Calculated properties

baddeleyite-type HfO2, Ca substituting for Hf neighboring Nb substituting for Hf, charge 0, spin 1/2, about C1 symmetry, nucleus: Hf with 7 O at 2.04 to 2.20 Å, 2.09 Å from the atom with the most spin by DD-PBE0 on HSE06 geometries (remark: this charge is never the stable one) → net spin on the atom (in its Voronoi cell) -0.017 electrons
4H-SiC (space group P63mc), interstitial Pt, 4H polytype, charge -1, spin 1/2, about C1 symmetry, nucleus: Si with 2 C at 1.81 to 1.85 Å, 1 Pt at 2.13 Å and 2 Si at 2.54 to 2.57 Å, with the most spin by DD-PBE0 on HSE06 geometries → net spin on the atom (in its Voronoi cell) 0.318 electrons
Si, substitutional Ga atom neighboring a substitutional Se atom, charge 0, spin 1/2, about C3v symmetry, nucleus: Si with 4 Si at 2.36 Å, 5.84 Å from the atom with the most spin, mean of 3 alike by DD-PBE0 on HSE06 geometries (remark: probably depends on the cell's size) → net spin on the atom (in its Voronoi cell) 0.004 electrons